We ran r2SCAN+rVV10 on Ta₄VFe₅ (space group P4/mmm, tetragonal) (remark: doubtful) and found that its magnetization M is 0.47 μ_B/atom.

When AgNaVF₆ (space group F4̄3m, cubic) is calculated with r2SCAN, the magnetization M is 0.11 μ_B/atom.

We ran r2SCAN on FePt2Ni (space group P2/m) and found that its magnetization M is 1.15 μ_B/atom.

We ran HISS on Mn₄Co₈ZnIn₃ (space group Pm3̄m, cubic) (+1% biaxial strain in the (110) plane) and found that its magnetization M is 1.85 μ_B/atom.